Calculated properties

At the r2SCAN molecular dynamics level, one impact of a neutral 50 eV Ar atom on freestanding graphene (0° off normal, aimed 0.1 Å from the center of the most open top-layer hollow, initial line of flight 1.32 and 1.36 Å from two top C atoms, T_sub = 0 K, depth w.r.t. the uppermost host atom (+ below, − above)) (remark: one trajectory, not a mean) shows a gain in potential energy (at 41.2 fs) of 29.41 eV, a gain in potential energy (at 81.8 fs) of 30.54 eV, a gain in potential energy (at 115.4 fs) of 27.31 eV, a gain in potential energy (at 137.8 fs) of 19.49 eV, a gain in potential energy (at 158.7 fs) of 20.19 eV and a gain in potential energy (at 178.9 fs) of 25.66 eV.

According to r2SCAN ΔSCF, an O atom (neighbours Zn at 2.00 Å (which has 4 O), Zn at 2.08 Å (6 O), In at 2.11 Å (5 O), In at 2.16 Å (5 O); 2.46 Å from the defect) at an O vacancy (charge +2; the missing O was bonded to 2 In and 1 Zn; nearest metals In at 2.3 Å, Zn at 2.6 Å, Zn at 2.8 Å, In at 2.9 Å and Zn at 3.2 Å) in amorphous indium gallium zinc oxide with an atomic ratio of In:Ga:Zn = 2:1:2 (remark: not checked against measurements; a learned potential made the glass; without the cell's charged background, about 0.2 eV higher per unit of positive charge) has a core-level O 1s binding-energy shift (relative to its element's mean in the defect-free film) of 0.22 eV.